With r2SCAN+rVV10, we obtain for K₂HgZn₂Br₆ (P1̄) a Zn–Br nearest-neighbor distance of 2.35 Å, a K–Br nearest-neighbor distance of 3.34 Å and a K–Hg nearest-neighbor distance of 3.54 Å. With r2SCAN, we obtain for Y₂Sc₄Si₃O₂ (I4/mmm) a Sc–O nearest-neighbor distance of 2.14 Å, an Y–O nearest-neighbor distance of 2.40 Å and a Sc–Si nearest-neighbor distance of 2.77 Å. Calculations on CsHP2O6 (P-1) with r2SCAN yield a H–O nearest-neighbor distance of 1.05 Å, a P–O nearest-neighbor distance of 1.47 Å and a Cs–O nearest-neighbor distance of 3.06 Å. Calculations on Si(NH₂)₂F₂ (C2/m) with r2SCAN+rVV10 yield a N–H nearest-neighbor distance of 1.02 Å and a Si–F nearest-neighbor distance of 1.70 Å. With r2SCAN, we obtain for CuAgAl₂ (Cmcm) a Cu–Al nearest-neighbor distance of 2.56 Å and an Ag–Al nearest-neighbor distance of 2.76 Å. Calculations on Hf₂TaPd (P4/mmm) with r2SCAN yield a Hf–Pd nearest-neighbor distance of 2.88 Å and a Hf–Ta nearest-neighbor distance of 2.95 Å. Calculations on Pb₂AuBr₆ (P2₁/c) with r2SCAN+rVV10 yield an Au–Br nearest-neighbor distance of 2.56 Å and a Pb–Br nearest-neighbor distance of 2.91 Å. Calculations on V₂Ni₆Rh (C2/m) with r2SCAN yield a V–Ni nearest-neighbor distance of 2.45 Å, a minimum Ni–Ni interatomic distance of 2.46 Å and a Ni–Rh nearest-neighbor distance of 2.53 Å. Calculations on K₃Y₃PaS₈ (R3̄m) with r2SCAN+rVV10 yield a Pa–S nearest-neighbor distance of 2.74 Å, an Y–S nearest-neighbor distance of 2.75 Å and a K–S nearest-neighbor distance of 3.19 Å. With r2SCAN+rVV10, we obtain for Ag₃HfCl₈ (C222) a Hf–Cl nearest-neighbor distance of 2.45 Å and an Ag–Cl nearest-neighbor distance of 2.52 Å. With r2SCAN+U, we obtain for Yb₂Ti(BO₃)₂ (C2/m) a B–O nearest-neighbor distance of 1.37 Å, a Ti–O nearest-neighbor distance of 2.12 Å and an Yb–O nearest-neighbor distance of 2.45 Å. With r2SCAN+U, we obtain for CsPbPuCl₆ (C2) a Pu–Cl nearest-neighbor distance of 2.73 Å, a Pb–Cl nearest-neighbor distance of 2.89 Å and a Cs–Cl nearest-neighbor distance of 3.51 Å. Calculations on RbSnSeS2 (P-1) with r2SCAN+rVV10 yield a minimum S–S interatomic distance of 2.10 Å, a Sn–S nearest-neighbor distance of 2.43 Å, a Sn–Se nearest-neighbor distance of 2.54 Å and a Rb–S nearest-neighbor distance of 3.35 Å. With r2SCAN, we obtain for LiAcZr₂N₄ (Cmcm) a Li–N nearest-neighbor distance of 1.92 Å, a Zr–N nearest-neighbor distance of 2.17 Å and an Ac–N nearest-neighbor distance of 2.57 Å. Calculations on Ra₂MoO₃F₄ (Cc) with r2SCAN yield a Mo–O nearest-neighbor distance of 1.73 Å, a Mo–F nearest-neighbor distance of 2.07 Å and a Ra–F nearest-neighbor distance of 2.67 Å. With r2SCAN+rVV10, we obtain for C₇H₇NO₅U (P1̄) a H–O nearest-neighbor distance of 0.97 Å, a H–C nearest-neighbor distance of 1.08 Å, a C–O nearest-neighbor distance of 1.25 Å, a N–C nearest-neighbor distance of 1.34 Å and a U–O nearest-neighbor distance of 1.78 Å. Calculations on Sr₃AuSi₂ (Pnma) with r2SCAN yield an Au–Si nearest-neighbor distance of 2.58 Å and a Sr–Au nearest-neighbor distance of 3.17 Å. Calculations on antiperovskite Ca₃BiN with r2SCAN yield a Ca–N nearest-neighbor distance of 2.44 Å and a Ca–Bi nearest-neighbor distance of 3.45 Å. With r2SCAN, we obtain for KAlCr₂O₈ (P3̄m1) a Cr–O nearest-neighbor distance of 1.60 Å, an Al–O nearest-neighbor distance of 1.88 Å and a K–O nearest-neighbor distance of 2.87 Å. With r2SCAN, we obtain for CaZnF₅ (C2/c) a Zn–F nearest-neighbor distance of 1.84 Å and a Ca–F nearest-neighbor distance of 2.23 Å. With r2SCAN, we obtain for La2PdAg (P21/m) a minimum Ag–Ag interatomic distance of 2.96 Å and a La–Pd nearest-neighbor distance of 3.07 Å. Calculations on CaNi₆Al₁₂ (R3̄m) with r2SCAN yield a Ni–Al nearest-neighbor distance of 2.36 Å and a Ca–Al nearest-neighbor distance of 3.19 Å. Calculations on Y₂Rh₅InSi₂ (P4/mbm) with r2SCAN yield a Rh–Si nearest-neighbor distance of 2.39 Å, an Y–Si nearest-neighbor distance of 2.80 Å and a Rh–In nearest-neighbor distance of 2.84 Å. With r2SCAN, we obtain for Ba₂SrAu₂ (P4/mbm) a Sr–Au nearest-neighbor distance of 3.38 Å and a Ba–Au nearest-neighbor distance of 3.40 Å. With r2SCAN, we obtain for La₃FeAu (C2/m) a minimum Fe–Fe interatomic distance of 2.41 Å, a La–Fe nearest-neighbor distance of 2.95 Å and a La–Au nearest-neighbor distance of 3.08 Å. Calculations on NbBr₃Cl (C2/m) with r2SCAN+rVV10 yield a Nb–Cl nearest-neighbor distance of 2.43 Å and a Nb–Br nearest-neighbor distance of 2.46 Å. With r2SCAN, we obtain for ZnBeCr₄S₈ (F4̄3m) a Be–S nearest-neighbor distance of 2.17 Å, a Zn–S nearest-neighbor distance of 2.30 Å and a Cr–S nearest-neighbor distance of 2.38 Å. With r2SCAN, we obtain for TiRhAl₅ (P4/mmm) a Rh–Al nearest-neighbor distance of 2.48 Å, a minimum Al–Al interatomic distance of 2.77 Å and a Ti–Al nearest-neighbor distance of 2.81 Å. Calculations on Ti₂TaRh₅ (Pbam) with r2SCAN yield a Ta–Rh nearest-neighbor distance of 2.56 Å and a Ti–Rh nearest-neighbor distance of 2.58 Å. Calculations on Ag₅Sn₂Se₇ (C2) with r2SCAN+rVV10 yield a Sn–Se nearest-neighbor distance of 2.53 Å and an Ag–Se nearest-neighbor distance of 2.58 Å. Calculations on PaOAt₂ (R3m) with r2SCAN+rVV10 yield a Pa–O nearest-neighbor distance of 2.27 Å and a Pa–At nearest-neighbor distance of 3.36 Å. With r2SCAN+U, we obtain for CaCrF₅ (Immm) a Cr–F nearest-neighbor distance of 1.88 Å and a Ca–F nearest-neighbor distance of 2.19 Å.